* Nb1 Se4 Zr1 (P2/m): r2SCAN+rVV10 relaxation strain of the exfoliated layer 0.0 %, basal spacing of the crystal 6.21 Å, distance of closest approach between atoms of different layers 3.60 Å
* anorpiment (As2S3) (P-1), self-trapped hole: r2SCAN+rVV10 (remark: no self-trapped carrier was found) self-trapping energy 0.00 eV
* CaRh2P2 (I4/mmm), (101) surface, ending in P over Rh: r²SCAN Δz of surface P (positive away from the slab center) 0.04 Å
* Ge(TeO3)2 (P21/c), O vacancy, site 4e at 0.19 0.09 0.24: r2SCAN with HSE06 band edges (remark: further charges may be stable) (2+/+) level relative to the valence band maximum 2.15 eV, (2+/+) level's depth below the conduction band minimum 3.23 eV, (+/0) level relative to the valence band maximum 2.40 eV, (+/0) level's depth below the conduction band minimum 2.98 eV
* In1 Na3 O8 P2 (C2/m), (001) face, top layer a half-occupied layer of Na, then O, from the bulk band edges: HSE06 E_vac − E_VBM 6.61 eV
* Dy1 Ni1 P1 (P63/mmc), (0001) face, top layer Ni, then P: r²SCAN work function φ 5.11 eV
* Cu2Hg0.25Mn0.75SnS4 (I-42m), random-alloy phase: r²SCAN site-averaged size of the atomic-sphere spin moment on manganese 4.16 Bohr magnetons
* Te1 Zn1, Cl_Te–Cl_Te pair: HSE06 E_b (energy cost of separating the pair) for Cl_Te^{+} + Cl_Te^{+} → (Cl_Te–Cl_Te)^{2+} -0.22 eV
* Ag1 K2 S4 Sb1 (Pnn2), point defect Ba_K, site 2a at 0 0 0, in the growth that favours it most: r2SCAN+rVV10 with HSE06 band edges defect formation energy of the +1 charge state for E_F at the valence band edge -0.30 eV
* Sr2TmTaO6 (P21/c), (010) surface, ending in O over O and SrO, from the bulk band edges: r²SCAN (remark: 4f levels left out) E_vac − E_VBM 6.54 eV
* Ba2LaTaO6 (C2/m), Ba on La's site: r2SCAN with HSE06 band edges (+/0) level relative to the valence band maximum 0.81 eV, (+/0) level's depth below the conduction band minimum 4.28 eV
* Au1 Ba1 La1 Se2 Te1 (Cmcm), point defect v_Te: DD-RSH-CAM (remark: further charges may be stable) (2+/0) level relative to the valence band maximum 0.49 eV, (2+/0) level's depth below the conduction band minimum 1.44 eV